Computed values

an Ta atom occupying an W site in amorphous Ta40W35Si25 (mean over sites) was studied in r²SCAN (remark: not checked against measurements; a learned potential made the glass; only 2 sites gave a value), where its substitution energy (against bulk Ta and bulk W) equals -0.32 eV.